Task: estimate the r2SCAN meta-GGA result for a neutral Ti vacancy (VTi) (site 2 of 2) in orthorhombic O$_8$Ti$_3$Zr (No. 21) (36-atom cell).
Answer: highest spin magnetic moment among all atomic sites 0.988 Bohr magnetons

Q: What does PET-OMat-S (machine-learned potential) give for tetragonal InN$_5$Sc$_4$ (No. 139)?
A: The volume per atom is 11.8 Å3/atom.